Simulation summary

Compound & Space group & Case & Theory & Nitrogen-14 hyperfine interaction tensor eigenvalue closest to zero [MHz] & ¹⁴N principal hyperfine coupling constant (middle by magnitude) [MHz] & Principal ¹⁴N hyperfine coupling constant of largest magnitude [MHz] & Core contribution to A$_{iso}$(¹⁴N) [MHz] \\
\hline
c-boron nitride & - & ($\mathrm{Si_{B}}$–$\mathrm{Mg_{B}}$) defect complex, charge +1, spin 1/2, about Cs symmetry, nucleus: N with 3 B at 1.53 to 1.54 Å and 1 Mg at 1.84 Å, with the most spin & HSE06 & 1.59 & 1.62 & 83.3 & -27.2 \\
wurtzite AlN & P63mc & B on Al's site next to Mg on Al's site, charge +1, spin 1, about Cs symmetry, nucleus: N with 3 Al at 1.91 Å and 1 Mg at 2.35 Å, 5.21 Å from the atom with the most spin & HSE06 & -7.48 & -7.48 & 40.1 & -15.7 \\
sinoite (disilicon dinitride oxide) & - & $\mathrm{Co_{Si}}$, charge -1, spin 2, about C1 symmetry, nucleus: N with 2 Si at 1.68 Å and 1 Co at 1.88 Å, 1.88 Å from the atom with the most spin, mean of 2 alike & HSE06 & 5.72 & 8.31 & 10.5 & -2.11 \\